DFT-PBEsol gives Ca₂Cs₂PAs in I4̄m2 a mean electron effective mass of 0.51 m_e. PET-MAD-S 1.6 (machine-learned potential) gives Mo6SnPb in P4/mmm a lowest optical phonon at the zone centre (negative if imaginary) of 46.55 cm⁻¹. HSE06+D3(BJ) predicts that C₁₂H₄F₄At₂O₂ in P1̄ (remark: doubtful) has a mean electron effective mass of 3.24 m_e. r²SCAN-L gives InCd₃ in Pm3̄m ((001) in-plane biaxial strain of +0.8%) (remark: doubtful) an energy relative to the unstrained cell of 0.580 meV/atom.